| formula | symmetry | method | calculated band gap Eg [eV] |
|---|---|---|---|
| AlScCa3Sb4 | R3c, No. 161 | DFT (r2SCAN) | 0.49 |